Computed values

crystal	symmetry	theory	formation energy [eV/atom]
Cs2TlGdO4	P21	r2SCAN	-1.90
monoclinic La2O5Re	C2/m	r2SCAN	-3.05
Ba3In2O4S2	Amm2	r2SCAN+rVV10	-2.13
trigonal As2Cs2Fe2O9	P-3m1	r2SCAN+U	-1.64
tetragonal Ga4ScTi2	I4/mmm	PBE	-0.52
cubic Nd3Tl	Pm-3m	PBE	-0.21
tetragonal Hg-1201	P4/mmm	r2SCAN	-1.83
orthorhombic B4CrHf	Cmmm	r2SCAN	-0.69